- bare RuAl(110), C atom (bonded to 2 H and 2 C) of intact adsorbed (2,4-dimethylpentadienyl)(ethylcyclopentadienyl)ruthenium, coverage 1.00 per nm²: RPBE ΔSCF on r2SCAN+rVV10 geometries (remark: not checked against measurements; partly dissociated, with a bond stretched by over 18%) core-level C 1s binding-energy shift (relative to C bonded to 2 H and 2 C in gaseous Ru(EtCp)(dmpd), after adding the adsorbate-free surface's work function) -1.00 eV
- bare (111)-oriented iridium surface, C atom (bonded to 3 C and Ru; one of 2 alike) of intact adsorbed Ru(EtCp)2, adsorbed at a surface density of 0.98 × 10¹⁴ per cm²: RPBE ΔSCF on r2SCAN+rVV10 geometries (remark: not checked against measurements; partly dissociated, with a bond stretched by over 18%; at best metastable, as a reacted form is lower; the hole is probably overscreened in this small cell; a charge-transfer final state, so the main line may lie higher) core-level C 1s binding-energy shift (relative to C bonded to 3 C and Ru in gaseous Ru(EtCp)2, after adding the adsorbate-free surface's work function) 0.81 eV
- bare NiAl(110) surface, C atom (bonded to 3 H and O) of intact adsorbed SiMe3(OMe), adsorbed at a surface density of 1.08 × 10¹⁴ per cm²: RPBE ΔSCF on r2SCAN+rVV10 geometries (remark: not checked against measurements; the hole is probably overscreened in this small cell) core-level C 1s binding-energy shift (relative to C bonded to 3 H and O in gaseous SiMe3(OMe), after adding the adsorbate-free surface's work function) -0.96 eV
- Si(100)-(2×1) with two Cl atoms per dimer, one at each end, C atom (bonded to H, C and N; one of 2 alike) of intact adsorbed 1,3-dimethylimidazol-2-ylidene, adsorbed at a surface density of 0.85 × 10¹⁴ per cm²: r2SCAN ΔSCF on r2SCAN+rVV10 geometries (remark: not checked against measurements; a bond of the surface opens; less sure, as electrons probably drifted into a level that the hole pulls down) core-level C 1s binding-energy shift (relative to C bonded to H, C and N in gaseous IMe) 0.95 eV, final-state (screening) part of the C 1s shift (relative to C bonded to H, C and N in gaseous IMe) -1.56 eV
- bare (0001)-oriented cobalt surface, C atom (in C6H6N; bonded to H and 2 C, and to 2 Co of the surface) of the adsorbed product of the step aniline → NHPh* + H* (aniline dissociates at a bond to H), adsorbed at a surface density of 1.19 × 10¹⁴ per cm²: PBEsol ΔSCF on r2SCAN+rVV10 geometries (remark: not checked against measurements; the product may have lower forms) ΔE_B(C 1s) with Φ of the adsorbate-free surface added, referenced to the C site in gaseous PhNH2 bonded to H and 2 C at heavy-atom distances of 1.39 and 1.40 Å -0.13 eV
- Ru(0001)-p(2×2)-O (θ = 1/4, hcp sites), C atom (bonded to 3 H and C; one of 3 alike) of intact adsorbed tBuCOOH, adsorbed at a surface density of 0.99 × 10¹⁴ per cm²: RPBE ΔSCF on r2SCAN+rVV10 geometries (remark: not checked against measurements; the hole is probably overscreened in this small cell; a charge-transfer final state, so the main line may lie higher) core-level C 1s binding-energy shift (relative to C bonded to 3 H and C in gaseous tBuCOOH, after adding the adsorbate-free surface's work function) 0.13 eV
- monoclinic zirconium oxide, Mg(Zr)–C(O) pair, charge +2, on the O site with 3 Zr at 2.05 to 2.16 Å, atom: C with 2 O at 1.31 to 1.34 Å, 1 Mg at 2.35 Å and 2 Zr at 2.43 to 2.65 Å, part of the defect: HSE06 ΔSCF on r2SCAN geometries (remark: such values missed their lab check) C 1s core-level shift with respect to the carbon interstitial in the +4 charge state -3.69 eV
- a-SiO2 with OH coverage of 4.1 nm⁻², C atom (in a molecule with no bond to the surface; bonded to 2 H, N and C; one of 2 alike) of intact adsorbed SiMe3(NEt2), adsorbed at a surface density of 0.69 × 10¹⁴ per cm²: HSE06 ΔSCF on r2SCAN+rVV10 geometries (remark: not checked against measurements; one small patch, and a learned potential made the glass; the surface is metastable, as it has a lower form; at best metastable, as a reacted form is lower) core-level C 1s binding-energy shift (relative to C bonded to 2 H, N and C in gaseous SiMe3(NEt2)) 0.40 eV
- OH-terminated m-HfO2(-111) (terminal OH: 2.3 nm⁻², bridging OH: 2.3 nm⁻²), C atom (in C6H15O3Si; bonded to 3 H and C; one of 3 alike) of the adsorbed product of the step O-H* + Si(OEt)4 → O-Si(OEt)3* + EtOH, adsorbed at a surface density of 0.76 × 10¹⁴ per cm²: PBEsol ΔSCF on r2SCAN+rVV10 geometries (remark: not checked against measurements; the product may have lower forms) core-level C 1s binding-energy shift (relative to C bonded to 3 H and C in gaseous Si(OEt)4) -0.77 eV
- bare CoSi2(111), ending in a Si-Co-Si trilayer, C atom (bonded to 3 H and Pt; 5.5 Å above the adsorbate-free surface's top heavy atom; one of 2 alike) of intact adsorbed Pt(MeCp)Me3, coverage 0.91 per nm²: r2SCAN ΔSCF on r2SCAN+rVV10 geometries (remark: not checked against measurements; a charge-transfer final state, so the main line may lie higher) C 1s CLS vs. C bonded to 3 H and Pt in gaseous (CH3C5H4)Pt(CH3)3, aligned to the vacuum level by adding the adsorbate-free slab's work function 0.32 eV, final-state (screening) part of the C 1s shift (relative to C bonded to 3 H and Pt in gaseous Pt(MeCp)Me3, after adding the adsorbate-free surface's work function) -1.49 eV
- β-Si3N4(0001) termination carrying 6.0 NH2 + 6.0 NH per nm², C atom (in C6H18HfN3; bonded to 3 H and N; one of 2 alike) of the adsorbed product of the step N-Hf(NEtMe)3* + NH3 → N-Hf(NH2)(NEtMe)2* + HNEtMe (earlier: Hf(NEtMe)4 binds at N-H and loses NEtMe as HNEtMe), adsorbed at a surface density of 0.67 × 10¹⁴ per cm²: r2SCAN ΔSCF on r2SCAN+rVV10 geometries (remark: not checked against measurements; the product may have lower forms) C 1s core-level shift relative to C bonded to 3 H and one N in gas-phase Hf(NEtMe)4 -1.54 eV, C 1s initial-state shift vs. C bonded to 3 H and N in TEMAHf vapor -0.87 eV, final-state contribution to the C 1s core-level shift relative to C bonded to 3 H and N in gas-phase Hf(NEtMe)4 -0.67 eV
- bare (110)-oriented molybdenum surface, C atom (bonded to 3 H and Al, and to Mo of the surface; one of 3 alike) of intact adsorbed AlMe3, adsorbed at a surface density of 0.89 × 10¹⁴ per cm²: r2SCAN ΔSCF on r2SCAN+rVV10 geometries (remark: not checked against measurements; at best metastable, as a reacted form is lower) C 1s core-level shift with respect to C bound to 3 H and Al in gaseous TMA, after addition of the adsorbate-free surface work function -1.36 eV, initial-state part of the C 1s shift (relative to C bonded to 3 H and Al in gaseous AlMe3, after adding the adsorbate-free surface's work function) 1.52 eV, final-state (screening) part of the C 1s shift (relative to C bonded to 3 H and Al in gaseous AlMe3, after adding the adsorbate-free surface's work function) -2.88 eV
- bare (010) surface of NiSi (space group Pnma, b < a and b < c), C atom (in C3NiO3; bonded to O and Ni, and to Ni of the surface) of reacted Ni(CO)4 (split into C3NiO3 (on Ni and Si) and CO (on Ni)), adsorbed at a surface density of 0.89 × 10¹⁴ per cm²: RPBE ΔSCF on r2SCAN+rVV10 geometries (remark: not checked against measurements; the thin slab distorts; the surface is metastable, as it has a lower form; other products may be lower) C 1s BE shift (adsorbate-free surface WF added, ref. C bound to O and Ni in Ni(CO)4 gas) -3.20 eV
- bare anatase TiO2(101), C atom (bonded to 3 H and O) of intact adsorbed MeOH, coverage 0.86 per nm²: PBEsol ΔSCF on r2SCAN+rVV10 geometries (remark: not checked against measurements) C 1s XPS chemical shift from C bound to 3 H and one O in gaseous methanol -0.29 eV
- SiO2/4H-SiC(11-20) structure after nitridation, C atom (bonded to 4 Si at 1.88 to 1.89 Å; 6.8 Å into the 4H-SiC from the interface) in a stack: r2SCAN ΔSCF on HSE06 geometries (remark: atoms' shifts narrowly missed their lab check; one small model of the interface) C 1s binding energy shift relative to the average inside the 4H-SiC -0.01 eV
- AlN(10-10), with one NH2 on each top Al and one H on each top N, C atom (in C2H6Al; bonded to 3 H and Al; one of 2 alike) of the adsorbed product of the step N-H* + AlMe3 → N-AlMe2* + CH4, coverage 1.08 per nm²: r2SCAN ΔSCF on r2SCAN+rVV10 geometries (remark: not checked against measurements; the product may have lower forms) C 1s CLS (reference: C bonded to 3 H and Al in TMAl gas) -1.71 eV, initial-state shift ΔE_init(C 1s) relative to C bonded to 3 H and Al in a free AlMe3 molecule -0.41 eV, final-state (screening) part of the C 1s shift (relative to C bonded to 3 H and Al in gaseous AlMe3) -1.30 eV